Within r2SCAN+D4, Rb2K2Na4Se3S [I4mm] (remark: doubtful: it includes the strain energy of another functional's geometry) is found to have an alloy formation enthalpy from the P4mm parent compounds RbKNa2Se2 and RbKNa2S2 of 3.658 meV atom⁻¹.
RbKNa2SeS [Imm2] was studied in optB88-vdW (remark: doubtful: it includes the strain energy of another functional's geometry), where its alloy formation enthalpy from the P4mm parent compounds RbKNa2Se2 and RbKNa2S2 equals 5.110 meV atom⁻¹.